Computed values

formula	space group	case	functional	result
CoPdNi	P3m1	point defect Ag_Ni, x_Ag = 25%	GGA-PBE	DOS within ~0.4 eV of EF 1.156 states/eV per atom; spin polarization near EF -68.03 %; total magnetic moment per cell 10.23 μB; maximum atom-resolved spin moment 1.887 μB
Au2PbP2	Cmcm	neutral point defect V_P, 30-atom simulation cell	PBE+D3(BJ)	DOS within ~0.4 eV of EF 0.298 states/eV per atom